Simulation summary

We ran r2SCAN+rVV10 on monoclinic (P21/c) HfO2 with Sc on 6.25% of the cation sites and P on 6.25% of the cation sites (stress-free, one quasi-random Hf28Sc2P2O64 cell) and found that its average QTAIM atomic charge of Sc is 2.12 e, its average QTAIM atomic charge of Hf is 2.72 e, its average QTAIM atomic charge of P is 3.86 e and its average QTAIM atomic charge of O is -1.38 e.